Simulation summary

r2SCAN+U gives SrMgNi(PO4)2 in P-1 a per-axis rms displacement of Sr atoms from equilibrium at 0 K of 0.041 Å, a per-axis rms displacement of Mg atoms from equilibrium at 0 K of 0.054 Å, a per-axis rms displacement of Ni atoms from equilibrium at 0 K of 0.040 Å, a per-axis rms displacement of P atoms from equilibrium at 0 K of 0.040 Å and a per-axis rms displacement of O atoms from equilibrium at 0 K of 0.057 Å.
DFT-r2SCAN gives PdGe2 in Fm-3m a per-axis rms displacement of Pd atoms from equilibrium at 0 K of 0.047 Å and a per-axis rms displacement of Ge atoms from equilibrium at 0 K of 0.047 Å.
r2SCAN+rVV10 gives Cs2P2Se6 in Immm a per-axis rms displacement of Cs atoms from equilibrium at 0 K of 0.051 Å, a per-axis rms displacement of P atoms from equilibrium at 0 K of 0.052 Å and a per-axis rms displacement of Se atoms from equilibrium at 0 K of 0.054 Å.
DFT-r2SCAN predicts that coesite (silicon dioxide) has a per-axis rms displacement of Si atoms from equilibrium at 0 K of 0.041 Å and a per-axis rms displacement of O atoms from equilibrium at 0 K of 0.058 Å.
DFT-r2SCAN predicts that half-Heusler HfPdSn has a per-axis rms displacement of Hf atoms from equilibrium at 0 K of 0.030 Å, a per-axis rms displacement of Pd atoms from equilibrium at 0 K of 0.034 Å and a per-axis rms displacement of Sn atoms from equilibrium at 0 K of 0.033 Å.
r2SCAN+U predicts that Sr2CoGe2O7 in P-421m has a per-axis rms displacement of Sr atoms from equilibrium at 0 K of 0.044 Å, a per-axis rms displacement of Co atoms from equilibrium at 0 K of 0.043 Å, a per-axis rms displacement of Ge atoms from equilibrium at 0 K of 0.038 Å and a per-axis rms displacement of O atoms from equilibrium at 0 K of 0.063 Å.
DFT-r2SCAN gives Hg2GeSiP4 in I-4 a per-axis rms displacement of Hg atoms from equilibrium at 0 K of 0.041 Å, a per-axis rms displacement of Ge atoms from equilibrium at 0 K of 0.041 Å, a per-axis rms displacement of Si atoms from equilibrium at 0 K of 0.048 Å and a per-axis rms displacement of P atoms from equilibrium at 0 K of 0.048 Å.
DFT-r2SCAN gives grossite (CA2) a per-axis rms displacement of Ca atoms from equilibrium at 0 K of 0.046 Å, a per-axis rms displacement of Al atoms from equilibrium at 0 K of 0.043 Å and a per-axis rms displacement of O atoms from equilibrium at 0 K of 0.055 Å.
DFT-r2SCAN gives face-centered cubic palladium a per-axis rms displacement of Pd atoms from equilibrium at 0 K of 0.036 Å.
r2SCAN+rVV10 gives lanthanum sesquiselenide in P2_1/m a per-axis rms displacement of La atoms from equilibrium at 0 K of 0.037 Å and a per-axis rms displacement of Se atoms from equilibrium at 0 K of 0.044 Å.
DFT-r2SCAN gives scheelite-type yttrium vanadate in I4_1/a a per-axis rms displacement of Y atoms from equilibrium at 0 K of 0.035 Å, a per-axis rms displacement of V atoms from equilibrium at 0 K of 0.037 Å and a per-axis rms displacement of O atoms from equilibrium at 0 K of 0.057 Å.
DFT-r2SCAN gives AgAuAl2O4 in P-6m2 a per-axis rms displacement of Ag atoms from equilibrium at 0 K of 0.037 Å, a per-axis rms displacement of Au atoms from equilibrium at 0 K of 0.029 Å, a per-axis rms displacement of Al atoms from equilibrium at 0 K of 0.042 Å and a per-axis rms displacement of O atoms from equilibrium at 0 K of 0.049 Å.
r2SCAN+U predicts that manganese orthostannate in Imma has a per-axis rms displacement of Mn atoms from equilibrium at 0 K of 0.044 Å, a per-axis rms displacement of Sn atoms from equilibrium at 0 K of 0.031 Å and a per-axis rms displacement of O atoms from equilibrium at 0 K of 0.054 Å.
DFT-r2SCAN gives MgCdZn2S4 in I-42m a per-axis rms displacement of Mg atoms from equilibrium at 0 K of 0.058 Å, a per-axis rms displacement of Cd atoms from equilibrium at 0 K of 0.045 Å, a per-axis rms displacement of Zn atoms from equilibrium at 0 K of 0.048 Å and a per-axis rms displacement of S atoms from equilibrium at 0 K of 0.051 Å.
r2SCAN+rVV10 gives Cs2Sn(NH2)6 in P-3 a per-axis rms displacement of Cs atoms from equilibrium at 0 K of 0.050 Å, a per-axis rms displacement of Sn atoms from equilibrium at 0 K of 0.042 Å, a per-axis rms displacement of N atoms from equilibrium at 0 K of 0.072 Å and a per-axis rms displacement of H atoms from equilibrium at 0 K of 0.150 Å.
r2SCAN+rVV10 gives nickel monotelluride in R-3m a per-axis rms displacement of Ni atoms from equilibrium at 0 K of 0.045 Å and a per-axis rms displacement of Te atoms from equilibrium at 0 K of 0.038 Å.
r2SCAN+rVV10 gives rock-salt lanthanum monoarsenide in Fm-3m a per-axis rms displacement of La atoms from equilibrium at 0 K of 0.035 Å and a per-axis rms displacement of As atoms from equilibrium at 0 K of 0.042 Å.
r2SCAN+rVV10 predicts that K2VAs2 in Ibam has a per-axis rms displacement of K atoms from equilibrium at 0 K of 0.066 Å, a per-axis rms displacement of V atoms from equilibrium at 0 K of 0.045 Å and a per-axis rms displacement of As atoms from equilibrium at 0 K of 0.049 Å.
DFT-r2SCAN gives Co2PtS4 in Fd-3m a per-axis rms displacement of Co atoms from equilibrium at 0 K of 0.039 Å, a per-axis rms displacement of Pt atoms from equilibrium at 0 K of 0.031 Å and a per-axis rms displacement of S atoms from equilibrium at 0 K of 0.045 Å.
DFT-r2SCAN predicts that Na4Cd2Si3O10 in C2/c has a per-axis rms displacement of Na atoms from equilibrium at 0 K of 0.066 Å, a per-axis rms displacement of Cd atoms from equilibrium at 0 K of 0.039 Å, a per-axis rms displacement of Si atoms from equilibrium at 0 K of 0.043 Å and a per-axis rms displacement of O atoms from equilibrium at 0 K of 0.060 Å.
DFT-r2SCAN gives Ca4GeN4 in P2_1/c a per-axis rms displacement of Ca atoms from equilibrium at 0 K of 0.048 Å, a per-axis rms displacement of Ge atoms from equilibrium at 0 K of 0.035 Å and a per-axis rms displacement of N atoms from equilibrium at 0 K of 0.058 Å.
r2SCAN+U gives Rb2Mn(SO4)2·6H2O in P21/c a per-axis rms displacement of Rb atoms from equilibrium at 0 K of 0.058 Å, a per-axis rms displacement of Mn atoms from equilibrium at 0 K of 0.053 Å, a per-axis rms displacement of H atoms from equilibrium at 0 K of 0.138 Å, a per-axis rms displacement of S atoms from equilibrium at 0 K of 0.051 Å and a per-axis rms displacement of O atoms from equilibrium at 0 K of 0.075 Å.
DFT-r2SCAN predicts that LaMnSbO in P4/nmm has a per-axis rms displacement of La atoms from equilibrium at 0 K of 0.035 Å, a per-axis rms displacement of Mn atoms from equilibrium at 0 K of 0.048 Å, a per-axis rms displacement of Sb atoms from equilibrium at 0 K of 0.039 Å and a per-axis rms displacement of O atoms from equilibrium at 0 K of 0.059 Å.
r2SCAN+U gives BiCo2BP2O10 in P2_1/m a per-axis rms displacement of Bi atoms from equilibrium at 0 K of 0.031 Å, a per-axis rms displacement of Co atoms from equilibrium at 0 K of 0.041 Å, a per-axis rms displacement of B atoms from equilibrium at 0 K of 0.050 Å, a per-axis rms displacement of P atoms from equilibrium at 0 K of 0.038 Å and a per-axis rms displacement of O atoms from equilibrium at 0 K of 0.055 Å.